Computed values

[DFT (PBEsol)] orthorhombic MnFe2Al3 (space group Cmmm), at 2 GPa: density of electronic states g(E) within roughly 0.2 eV on either side of the Fermi level = 0.882 states/eV per atom, spin polarisation in the vicinity of the Fermi level = -65.84 %, max. atomic spin moment ms = 2.252 μB, magnetocrystalline anisotropy per atom (positive favours an easy axis over an easy plane) = -0.013 meV per atom, volumetric magnetocrystalline anisotropy Kmc (positive for easy axis, negative for easy plane) = -0.174 MJ/m³, orbital magnetic moment μL of the most magnetic species = 0.033 μB